Computed values

Within r2SCAN+rVV10, Hg2Ti2O(PO4)2 (#87) is found to have an enthalpy of formation of -2.42 eV/atom.